According to MACE-MPA-0 (machine-learned potential), MgRuSn2O6 (C2/m) has a formation energy of -1.55 eV/atom. According to DFT-PBEsol, In3AlAs3Sb (R3m) (remark: without LO-TO splitting) has a highest zone-center phonon frequency of 299 cm-1. According to DFT-PBEsol, BaInCu2 (R3m) has a bulk modulus of 48 GPa. According to DFT-HSE06, Co7Ag (Fm-3m) (on the lattice of Co7Cu) has a theoretical band gap of 0.00 eV. At the PET-MAD-S 1.6 (machine-learned potential) level, HfSnGe2O8 (I-4) shows a lowest optical phonon at the zone centre (negative if imaginary) of 125.1 cm⁻¹, a mean lattice thermal conductivity at 300 K of 6.072 W/(m K), a lattice thermal conductivity across the c axis at 300 K of 7.318 W/(m K), a lattice thermal conductivity along the c axis at 300 K of 3.581 W/(m K) and a mean lattice thermal conductivity at 300 K with a single isotope of each element of 6.136 W/(m K). At the DFT-PBEsol level, NbVW2 (P4/mmm) shows a density of states within about 0.2 eV of the Fermi level of 0.707 states/eV per atom, a mean Fermi velocity of 6.211 10⁵ m/s, a shear modulus (Hill average) of 74.97 GPa, a Young's modulus (Hill average) of 204.7 GPa, an elastic constant C11 of 392.8 GPa and an elastic constant C12 of 180.6 GPa. At the PET-OMAD-S (machine-learned potential) level, SrCaPt3Zn (R3m) (at 15 GPa) shows a lowest optical phonon at the zone centre (negative if imaginary) of 83.67 cm⁻¹. According to DFT-PBEsol, NbRu2Pt (P4/mmm) has a volume of 14.5 Å³/atom. At the DFT-r2SCAN level, AlBN2 (R3m) (at 1.5 GPa) shows a volume of 8.2 Å³/atom. According to DFT-HSE06, MgCu2SiOTe3 (Cm) has a density of 5.258 g/cm³, a mean distance to the nearest neighbour of 2.182 Å, a lattice constant a of 8.250 Å, a lattice constant b of 8.212 Å, a lattice constant c of 6.671 Å and a β of the conventional cell of 126.1 °. At the PET-OMat-S+D3(BJ) (machine-learned potential) level, BaNb2O6 (barium metaniobate) (Pbam) shows a bulk modulus of 117 GPa. According to GW (G0W0@HSE06), ordered Sn0.5Si0.5O2 (Cmmm) (at 15 GPa) has a theoretical smallest direct gap of 5.931 eV.